First-principles data

With HSE, we obtain for the N–Ta complex (N_O–Ta_Hf) in monoclinic hafnium oxide (on the O site with 4 Hf neighbours at a mean 2.20 Å, net spin 1 μB at charge -1 and 2 μB at charge -2) (remark: the pair isn't bound at some charges) a (-1/-2) CTL above the VBM of 5.54 eV and a (-1/-2) CTL below the CBM of 0.18 eV.

With r2SCAN with HSE06 band edges, we obtain for Pt at the Y position (Pt_Y) in monoclinic YAl3N4 (space group Cm) (an ordered alloy) (remark: spin-orbit coupling matters here, and is left out; less sure for a partly filled d or f shell; the host's gap may be too narrow) a (+2/+1) CTL above the VBM of 0.77 eV, a (+2/+1) CTL below the CBM of 2.94 eV, a (+1/0) CTL above the VBM of 1.56 eV, a (+1/0) CTL below the CBM of 2.15 eV, a (0/-1) CTL above the VBM of 2.19 eV and a (0/-1) CTL below the CBM of 1.52 eV.

With r²SCAN, we obtain for O interstitial in amorphous Ga-Zn-O (Ga:Zn = 2:1) (at a site where it rests at charge 0 as a peroxide ion, with O bonded to Ga at 1.95 Å, Zn at 2.03 Å, Ga at 2.03 Å, and O bonded to Ga at 1.99 Å, Zn at 2.22 Å) (remark: a learned potential made the glass; not checked against measurements, and a related check on crystals missed; one site in one model; includes a lasting rearrangement of the glass) a (0/-2) CTL above the VBM of 0.45 eV.

With G0W0@r2SCAN + r2SCAN+rVV10 relaxation energies, we obtain for Ru at the Al position (Ru_Al) in cubic ordered AlSb0.75As0.25 (space group P-43m) (an ordered alloy) (remark: spin-orbit coupling matters here, and is left out; less sure for a partly filled d or f shell; not converged with the cell's size; not checked against measurements) a (+1/0) CTL above the VBM of 0.67 eV and a (0/-1) CTL above the VBM of 1.28 eV.

With r2SCAN with HSE06 band edges, we obtain for Ga at the Ti position (Ga_Ti) in rutile titanium dioxide (remark: the host's gap is unsure; the carriers probably lie mostly on the host's atoms; this method missed its lab check) a (+1/-1) CTL above the VBM of 0.26 eV and a (+1/-1) CTL below the CBM of 3.12 eV.

Calculations on single S adatom on a freestanding 1T-HfS2 monolayer with HSE (remark: one charge is never the lowest in HSE06 (negative U); such values missed their lab check) yield a (0/-1) CTL above the VBM of 2.28 eV and a (0/-1) CTL below the CBM of -0.10 eV.

With HSE, we obtain for Ta on Al's site in InAl3P4 (space group P-43m) (an ordered alloy) (remark: spin-orbit coupling matters here, and is left out; less sure for a partly filled d or f shell; the host's gap may be too narrow) a (+2/+1) CTL above the VBM of 0.58 eV, a (+2/+1) CTL below the CBM of 1.82 eV, a (+1/0) CTL above the VBM of 1.33 eV and a (+1/0) CTL below the CBM of 1.08 eV.

With HSE, we obtain for the Au–Na complex (Au_Si–Na_i) in silicon (Si) (net spin 0 μB at charge 0 and 1 μB at charge -1, in a metastable form at charge 0) (remark: the spin is unsure) a (0/-1) CTL above the VBM of 0.73 eV and a (0/-1) CTL below the CBM of 0.41 eV.